First-principles data

AlInS₃ [P6₃/mmc, hexagonal] was studied in WC, where its calculated maximum gap around the Fermi energy equals 1.043 eV and its calculated HOMO-LUMO gap equals 1.043 eV.
Within GGA-PBEsol, HfCaSi₂ (010) [Amm2, orthorhombic] (10.0 Å thick film) is found to have a calculated band-gap energy of 0.00 eV.
ordered ZnS₀.₅Se₀.₅ (11-20) [P3m1, trigonal] (5.8 Å thick film) was studied in LDA, where its ionization potential (IP) equals 6.14 eV.
Within HSE06@PBE, the (110) face of orthorhombic tridymite (silica) [C222₁, orthorhombic] (4.4 Å thick film) is found to have a calculated band-gap energy of 7.34 eV. In the lab, bulk SiO2 (phase not stated) shows a band gap of 9.0 eV (300 K).
Within r2SCAN+rVV10, an ultrathin sheet of MgP₂SnS₆ [C2, monoclinic] (N = 2 layers) is found to have an electron affinity of 3.79 eV.
Within HSEsol, ordered Mg₀.₇₅Zn₀.₂₅Cl₂ [P1, triclinic] (remark: doubtful: it includes the strain energy of another functional's geometry) is found to have a mixing energy relative to ZnCl₂ and MgCl₂ in the Pna21 structure of 0.379 meV per atom.
Within GGA-PBEsol, the (0001) surface of Sr3AlN3 [P63/m] (13.3 Å film) is found to have an E_surf of 0.58 J m-2.
Al4As2PSb [Cm] was studied in RPBE+D3(BJ) (remark: doubtful: it includes the strain energy of another functional's geometry), where its mixing energy relative to Al₄As₃Sb and Al₄P₃Sb in the Cm structure equals 5.564 meV per atom.
Within GGA-PBE, 2H-zinc sulphide (10-10) (10.0 Å thick film) is found to have an E_surf of 0.38 J m-2.
Neutral Va_O (site 1 of 4) in ordered Zr₀.₂₅Hf₀.₇₅O₂ [Pmmm, orthorhombic] (simulation box of 24 atoms) was studied in GGA-PBEsol, where its mean outward displacement of first-shell atoms from the defect site equals -0.008 angstrom and its maximum change in position of a host atom equals 0.049 angstrom.
Neutral Va_Te (3-fold site) in a sheet of ordered Bi₂Te₁.₅Se₁.₅ (simulation box of 20 atoms) was studied in HSE (remark: doubtful), where its electron affinity equals 4.51 eV.
Within r2SCAN+D3(BJ), Sn_Sb (site 2 of 2) in AlAgSb₄O₁₂ [P2/m, monoclinic] (Sn doping level: 25%) (remark: doubtful) is found to have an average DOS within approximately ±0.4 eV of the Fermi level of 0.180 states/eV per atom.
ZnCd₂Te₃ [P3m1, trigonal] was studied in GGA-PBE, where its lattice parameter a equals 4.578 angstrom and its unit-cell edge length c equals 11.26 angstrom.
Within GGA-PBE, O_N (next to 1 Al and 5 Sc) in ordered Sc₀.₇₅Al₀.₂₅N [I4/mmm, tetragonal] (substitution level 1/16) is found to have a calculated maximum gap around the Fermi energy of 0.486 eV and a calculated HOMO-LUMO gap of 0.000 eV.
Within rVV10, a sheet of FeOCl [Pmmn] (2 layers) (remark: not the ground state) is found to have a cleaving energy of 0.31 J m-2.
Within PBE0@PBE, α-quartz germania (0001) (7.6 Å thick film) is found to have a calculated minimum direct band gap of 5.243 eV. As measured, bulk GeO2 (hexagonal, quartz type, P3121) has a band gap of 6.6 eV.